formula & symmetry & system & theory & remark & result \\
\hline
Cs4KClI4 & Immm & - & hybrid DFT (HSE06) & - & enthalpy of formation -1.80 eV/atom \\
tetragonal CaCrMnP$_2$ & I$\bar{4}$m2 & (100)-plane biaxial strain: -1.5% & DFT (r2SCAN) & doubtful & volume 16.2 A^3/atom \\